When a Ga atom (bonded to 5 O; to 4 O without the defect; 2.81 Å from the defect) at an O vacancy holding two H (charge +2; as one H on metal and a hydroxyl; the missing O was bonded to 1 Ga and 2 Zn; nearest metals Ga at 1.8 Å, Zn at 2.5 Å, Zn at 2.8 Å, In at 3.1 Å and Ga at 3.7 Å) in reduced-density amorphous InGaZnO4 (ρ = 4.75 g cm⁻³) is calculated with r²SCAN (remark: not checked against measurements; a learned potential made the glass; without the cell's charged background, about 0.2 eV higher per unit of positive charge; with the core hole its sign may differ), the Ga 1s binding energy shift in the initial-state approximation, relative to the Ga mean in the pristine film is 0.47 eV and the initial-state ΔBE(Ga 1s) vs. the same atom without the defect is 0.26 eV.